First-principles data

DFT-PBEsol gives PdGaAl (F-43m) a Debye temperature ΘD from the average sound velocity of 262.8 K.
LAK gives dicobalt nitride (#58) (+1.8% shear strain between [010] and [100]) a computed energy band gap of 0.00 eV.
r2SCAN+SOC gives WTaSi2C4 (#156) an enthalpy of formation of 0.03 eV atom⁻¹.
DFT-PBEsol predicts that ordered BeCdSe1.5S0.5 (#8) has an enthalpy of formation of -0.67 eV atom⁻¹.